an O vacancy near the interface of amorphous Al2O3 on amorphous SiO2, 0.9 Å into the amorphous SiO2 from interface 1, total charge 0, reaction: Si-Si + HF → Si-F + H-Si
functional: RPBE
remark: one path at one site in one model; not checked against measurements
ΔE_IS vs. neutral site + HF(g): 0.11 eV
ΔE_TS vs. neutral site + HF(g): 2.10 eV
final-state energy, E_FS, with the bare neutral site and HF in the gas phase as the energy zero: 0.41 eV

ordinary Si-O bond near the interface of Si4O5N2 with Si(001), 1.4 Å into the amorphous Si4O5N2 from interface 1, total charge 0, reaction: among the atoms of Si-O + HF, a step that breaks F-H and forms Si-F and O-H
functional: HISS
remark: one path at one site in one model; not checked against measurements
ΔE_IS vs. neutral site + HF(g): -0.29 eV
final-state energy, E_FS, with the bare neutral site and HF in the gas phase as the energy zero: 0.19 eV